{"formula": "tetragonal Ge9 Pb1", "sg": "No. 119", "xc": "DFT-PBEsol", "mean density of states in a window of roughly ±0.2 eV centred on EF [states/eV per atom]": 0.090, "polycrystalline shear modulus in the Voigt-Reuss-Hill approximation [GPa]": 35.33, "VRH-averaged elastic modulus E [GPa]": 88.52, "C11 [GPa]": 108.7, "C12 [GPa]": 30.43, "C13 [GPa]": 41.04}
{"formula": "hexagonal Ge1 Pd1 Ti1", "sg": "No. 189", "case": "+1% uniaxial deformation along [11-20], cell otherwise fixed", "xc": "DFT-PBEsol", "mean density of states in a window of roughly ±0.2 eV centred on EF [states/eV per atom]": 0.544, "strain-induced change in total energy [meV atom⁻¹]": 1.147, "uniaxial tensile stress (negative in compression) [GPa]": 2.480}